{"formula": "Ga2Li2O16TeW3", "sg": "No. 3", "xc": "r²SCAN", "B0 [GPa]": 143}
{"formula": "Al5Sb3Te3", "sg": "No. 24", "xc": "r²SCAN+rVV10", "shear modulus of elasticity [GPa]": 25, "tensile modulus [GPa]": 62}
{"formula": "kukharenkoite-(La) (Ba2C3FLaO9)", "case": "(013) slab", "xc": "r²SCAN", "surface energy γ [J/m2]": 0.44}
{"formula": "InPtSn", "sg": "No. 216", "xc": "r²SCAN+rVV10", "ρ [g/cm³]": 10.86, "signed distance to the hull of all other phases (positive above) [meV atom⁻¹]": -8, "cohesive energy Ec [eV/atom]": 4.64, "D(EF) [per eV per atom]": 0.30}
{"formula": "LaNb3O9", "sg": "No. 62", "xc": "r²SCAN", "V/N [A^3/atom]": 12.2}
{"formula": "CuInSiS4", "sg": "I-4", "xc": "HSE", "calculated band-gap energy [eV]": 2.72}
{"formula": "O4RuTa", "sg": "No. 109", "case": "bands: r2scan, kelvin: 600", "xc": "r²SCAN+DMFT on the frontier bands at 600 K, paramagnetic", "single-axis long-lived local moment of the paramagnetic phase with the frontier bands treated in DMFT [Bohr magnetons]": 0.9}
{"formula": "Al2FeRe2Ti(11-2) surface", "sg": "No. 12", "xc": "r²SCAN", "WF [eV]": 4.56}
{"formula": "Cu2O7ThTi2", "sg": "No. 12", "xc": "HSE", "V/N [A^3/atom]": 12.5}
{"formula": "calcium metagermanate perovskite", "sg": "No. 62", "xc": "r²SCAN", "shallow-donor binding energy in the hydrogenic effective-mass approximation [meV]": 28.66, "hydrogenic donor radius [Å]": 13.7, "static permittivity εs in the screened Coulomb potential of a point charge": 18.1}
{"formula": "Ca3Dy2Ge3O12(211) surface", "sg": "No. 230", "xc": "r²SCAN", "remark": "may be polar", "surface energy γ [J/m2]": 1.73}
{"formula": "AgGaMg2Se4", "sg": "No. 121", "xc": "r²SCAN+rVV10", "formation energy [eV/atom]": -0.98}
{"formula": "NaCu2Sn", "sg": "R-3m", "xc": "r²SCAN+rVV10", "ρ [g/cm³]": 5.10, "signed distance to the hull of all other phases (positive above) [meV atom⁻¹]": 121, "cohesive energy Ec [eV/atom]": 3.23, "D(EF) [per eV per atom]": 0.29}
{"formula": "lead pyrotantalate(011) surface", "sg": "No. 46", "xc": "r²SCAN+rVV10", "surface energy γ [J/m2]": 1.16}
{"formula": "B6FeV", "sg": "No. 31", "xc": "r²SCAN", "formation energy [eV/atom]": -0.32}
{"formula": "O6SbSrTa", "sg": "No. 149", "xc": "HSE", "V/N [A^3/atom]": 14.6}
{"formula": "lutetium orthoborate", "sg": "No. 62", "expt.": "LuBO3 (phase not stated): density = 6.9 g/cm³", "xc": "r²SCAN", "ρ [g/cm³]": 6.76, "signed distance to the hull of all other phases (positive above) [meV atom⁻¹]": 32, "cohesive energy Ec [eV/atom]": 7.11}
{"formula": "Mn3Nb7O14", "sg": "No. 63", "xc": "r²SCAN", "remark": "the magnetic order is undecided", "maximum on-site magnetic moment [Bohr magnetons]": 4.19, "μ_0M_s [T]": 0.00, "abs((N_↑ − N_↓)/(N_↑ + N_↓)) at EF [%]": 0.00, "energy change from FM to the most stable non-FM ordering [meV per magnetic atom]": -3}
{"formula": "Cu2Hg2Zn", "sg": "No. 139", "xc": "r²SCAN", "formation energy [eV/atom]": 0.09}
{"formula": "Ca4CdO5", "sg": "No. 12", "xc": "HSEsol", "formation energy [eV/atom]": -2.71}
{"formula": "Hf2ZrSi2", "sg": "P4/mbm", "xc": "r²SCAN", "V/N [A^3/atom]": 18.2}
{"formula": "Hf12O23", "sg": "P1", "xc": "r²SCAN", "shear modulus of elasticity [GPa]": 113, "tensile modulus [GPa]": 289}
{"formula": "AsCu3Te4(111) surface", "sg": "No. 215", "case": "slab: large", "xc": "BEEF-vdW, on RPBE's structures", "adsorption energy ΔE_H calculated with the BEEF-vdW functional [eV]": 0.19, "adsorption energy ΔE_ads of CO calculated with the BEEF-vdW functional [eV]": -0.59, "ΔE_H* − ΔE_CO* (BEEF-vdW) [eV]": 0.78}
{"formula": "Al8Cu16In8PdS31", "sg": "No. 1", "xc": "r²SCANh", "net magnetization [μB per atom]": 0.00}